DFT results

At the PBE level, RuS₂ (P6₃/mmc) (remark: doubtful: it includes the strain energy of another functional's geometry) shows an energy relative to the pyrite phase of 442.8 meV/atom.